First-principles data

1. acid–base equilibrium [Fe(C3H4N2)(H2O)5]²⁺ ⇌ H⁺ + [Fe(C3H4N2)(OH)(H2O)4]⁺ in aqueous medium, ligand, in any protonation state: imidazole: LC-ωPBE-D3(BJ)/SMD//B3LYP-D4 with no outer waters and a literature proton hydration energy (remark: the same calculation in ωB97M-V/SMD missed its lab check; the method's mean absolute error on like measurements is 4.1 log units) acid dissociation exponent at 25 °C 11.4
2. aqueous-phase deprotonation reaction C6H6NO2⁺ → C6H5NO2 + H⁺, ligand, in any protonation state: picolinate: r2SCAN-D4/SMD//B3LYP-D4 with 12 explicit outer waters (remark: the method's mean absolute error on like measurements is 2.0 log units) acid dissociation exponent at 25 °C 0.0
3. solution-phase ionization [SbCl2(OH)2]⁻ + H2O ⇄ [SbCl2(OH)3]²⁻ + H⁺ (solvent: water): LC-ωPBE-D3(BJ)/SMD//B3LYP-D4 with no outer waters and a literature proton hydration energy (remark: the same calculation in ωB97M-V/SMD missed its lab check; the method's mean absolute error on like measurements is 4.1 log units) acid dissociation exponent at 25 °C 13.2
4. the aqueous equilibrium [MoOCl(OH)3(H2O)]⁻ ⇌ [MoO2Cl(OH)2]²⁻ + H2O + H⁺: LC-ωPBE-D3(BJ)/SMD//B3LYP-D4 with no outer waters and a literature proton hydration energy (remark: the same calculation in ωB97M-V/SMD missed its lab check; the method's mean absolute error on like measurements is 4.1 log units) acid dissociation exponent at 25 °C 15.6
5. HS2O3⁻ = S2O3²⁻ + H⁺ in water, ligand, in any protonation state: thiosulfate: ωB97M-V/SMD//B3LYP-D4 with 12 explicit outer waters (remark: the method's mean absolute error on like measurements is 1.1 log units; a structure keeps a stray imaginary mode) acid dissociation exponent at 25 °C 1.3, standard reaction Gibbs energy at 25 °C 7.7 kJ mol⁻¹
6. loss of H⁺ and H2O from the neutral complex [GeF2(OH)2(H2O)2] to form [GeF2(OH)3]⁻ in water: ωB97M-V/SMD//B3LYP-D4 with 12 explicit outer waters (remark: this method missed its lab check; the method's mean absolute error on like measurements is 1.6 log units) acid dissociation exponent at 25 °C 1.8, standard reaction Gibbs energy at 25 °C 10.1 kJ mol⁻¹
7. acid dissociation [PbF2(H2O)] ⇌ [PbF2(OH)]⁻ + H⁺ in water: PBE0-D3(BJ)/SMD//B3LYP-D4 with no outer waters and a literature proton hydration energy (remark: the same calculation in ωB97M-V/SMD missed its lab check; the method's mean absolute error on like measurements is 4.1 log units) acid dissociation exponent at 25 °C 12.5
8. the aqueous equilibrium [Ru(NH2OH)2(H2O)4]³⁺ ⇌ [Ru(NH2OH)2(OH)(H2O)3]²⁺ + H⁺, ligand, in any protonation state: hydroxylamine: PBE0-D3(BJ)/SMD//B3LYP-D4 with 12 explicit outer waters (remark: the same calculation in ωB97M-V/SMD missed its lab check; the method's mean absolute error on like measurements is 2.2 log units) acid dissociation exponent at 25 °C 0.2
9. acid dissociation [VO(OH)3] ⇌ [VO2(OH)2]⁻ + H⁺ in water: ωB97M-V/SMD//B3LYP-D4 with no outer waters and a literature proton hydration energy (remark: this method missed its lab check; the method's mean absolute error on like measurements is 4.1 log units) acid dissociation exponent at 25 °C 1.5, standard reaction Gibbs energy at 25 °C 8.8 kJ mol⁻¹
10. reaction [NbO(O2)(OH)2(H2O)2]⁻(aq) ⇌ [NbO(O2)(OH)3(H2O)]²⁻(aq) + H⁺(aq), ligand, in any protonation state: peroxide: ωB97M-V/SMD//B3LYP-D4 with no outer waters and a literature proton hydration energy (remark: this method missed its lab check; the method's mean absolute error on like measurements is 4.1 log units) acid dissociation exponent at 25 °C 10.9, standard reaction Gibbs energy at 25 °C 62.4 kJ mol⁻¹
11. the aqueous equilibrium [Cu(NH2OH)(H2O)5]²⁺ ⇌ [Cu(NH2OH)(OH)(H2O)3]⁺ + H2O + H⁺, ligand, in any protonation state: hydroxylamine: PBE0-D3(BJ)/SMD//B3LYP-D4 with 12 explicit outer waters (remark: the same calculation in ωB97M-V/SMD missed its lab check; the method's mean absolute error on like measurements is 2.2 log units) acid dissociation exponent at 25 °C 3.6
12. acid dissociation [MoO2(C2H4NO2)(C2H5NO2)(OH)] ⇌ [MoO3(C2H4NO2)(C2H5NO2)]⁻ + H⁺ in water, ligand, in any protonation state: glycinate: PBE0-D3(BJ)/SMD//B3LYP-D4 with 12 explicit outer waters (remark: the same calculation in ωB97M-V/SMD missed its lab check; the method's mean absolute error on like measurements is 2.2 log units) acid dissociation exponent at 25 °C 0.5
13. aqueous conversion of Ti(C2H3O2)(OH)3(H2O) and H2O into the TiO(C2H3O2)(OH)2(H2O)2⁻ anion and H⁺, ligand, in any protonation state: acetate: ωB97M-V/SMD//B3LYP-D4 with no outer waters and a literature proton hydration energy (remark: this method missed its lab check; the method's mean absolute error on like measurements is 4.1 log units) acid dissociation exponent at 25 °C 8.1, standard reaction Gibbs energy at 25 °C 46.1 kJ mol⁻¹
14. acid–base equilibrium [Pd(NH3)(H2O)3]²⁺ ⇌ H⁺ + [Pd(NH3)(OH)(H2O)2]⁺ in aqueous medium: ωB97M-V/SMD//B3LYP-D4 with 12 explicit outer waters plus a DLPNO-CCSD(T) correction found without them (remark: the same calculation in ωB97M-V/SMD missed its lab check; the method's mean absolute error on like measurements is 1.9 log units) acid dissociation exponent at 25 °C 0.3
15. the aqueous equilibrium NH4⁺ ⇌ NH3 + H⁺: ωB97M-V/C-PCM//B3LYP-D4 with no outer waters and a literature proton hydration energy (remark: the same calculation in ωB97M-V/SMD missed its lab check) acid dissociation exponent at 25 °C 4.5
16. conversion of aqueous [Ce(C2H4NO2)(H2O)7]²⁺ to [Ce(C2H4NO2)(OH)(H2O)5]⁺ and H⁺ accompanied by loss of one H2O, ligand, in any protonation state: glycinate: ωB97M-V/SMD//B3LYP-D4 with no outer waters and a literature proton hydration energy (remark: this method missed its lab check; the method's mean absolute error on like measurements is 4.1 log units) acid dissociation exponent at 25 °C 7.2, standard reaction Gibbs energy at 25 °C 41.2 kJ mol⁻¹
17. the aqueous equilibrium [Cd(OH)2(H2O)3] ⇌ [Cd(OH)3(H2O)]⁻ + H2O + H⁺: PBE0-D3(BJ)/SMD//B3LYP-D4 with no outer waters and a literature proton hydration energy (remark: the same calculation in ωB97M-V/SMD missed its lab check; the method's mean absolute error on like measurements is 4.1 log units) acid dissociation exponent at 25 °C 15.0
18. the aqueous equilibrium CH2O2 ⇌ CHO2⁻ + H⁺, ligand, in any protonation state: formate: DLPNO-CCSD(T)/CBS//B3LYP-D4 plus ωB97M-V/SMD solvation with no outer waters and a literature proton hydration energy (remark: the same calculation in ωB97M-V/SMD missed its lab check; the method's mean absolute error on like measurements is 3.2 log units) acid dissociation exponent at 25 °C 7.1
19. the aqueous equilibrium [TiO(H2O)5]²⁺ ⇌ [Ti(OH)3(H2O)3]⁺ + H⁺: ωB97M-V/SMD//B3LYP-D4 with 12 explicit outer waters (remark: this method missed its lab check; the method's mean absolute error on like measurements is 1.6 log units) acid dissociation exponent at 25 °C -0.4, standard reaction Gibbs energy at 25 °C -2.5 kJ mol⁻¹
20. acid dissociation [Zn(C3H2O4)(H2O)4] ⇌ [Zn(C3H2O4)(OH)(H2O)3]⁻ + H⁺ in water, ligand, in any protonation state: malonate: DLPNO-CCSD(T)/CBS//B3LYP-D4 plus ωB97M-V/SMD solvation with no outer waters and a literature proton hydration energy (remark: the same calculation in ωB97M-V/SMD missed its lab check; the method's mean absolute error on like measurements is 4.4 log units) acid dissociation exponent at 25 °C 13.9
21. the aqueous equilibrium [Ca(HO2)(H2O)6]⁺ ⇌ [Ca(HO2)(OH)(H2O)5] + H⁺, ligand, in any protonation state: peroxide: ωB97M-V/SMD//B3LYP-D4 with no outer waters and a literature proton hydration energy (remark: this method missed its lab check; the method's mean absolute error on like measurements is 4.1 log units) acid dissociation exponent at 25 °C 16.1, standard reaction Gibbs energy at 25 °C 91.8 kJ mol⁻¹
22. aqueous equilibrium [CdF3(H2O)2]⁻ ⇌ [CdF3(OH)]²⁻ + H2O + H⁺: ωB97M-V/C-PCM//B3LYP-D4 with no outer waters and a literature proton hydration energy (remark: the same calculation in ωB97M-V/SMD missed its lab check) acid dissociation exponent at 25 °C 13.8
23. aqueous equilibrium [MoO2(HPO4)(OH)(H2O)2]⁻ ⇌ [MoO2(PO4)(OH)(H2O)]²⁻ + H2O + H⁺, ligand, in any protonation state: phosphate: ωB97M-V/SMD//B3LYP-D4 with 12 explicit outer waters (remark: this method missed its lab check; the method's mean absolute error on like measurements is 1.6 log units) acid dissociation exponent at 25 °C 5.7, standard reaction Gibbs energy at 25 °C 32.3 kJ mol⁻¹
24. reaction [TeOF3(OH)2]⁻(aq) ⇌ [TeO2F3(OH)]²⁻(aq) + H⁺(aq): ωB97M-V/SMD//B3LYP-D4 with no outer waters and a literature proton hydration energy (remark: this method missed its lab check; the method's mean absolute error on like measurements is 4.1 log units) acid dissociation exponent at 25 °C 8.1, standard reaction Gibbs energy at 25 °C 46.4 kJ mol⁻¹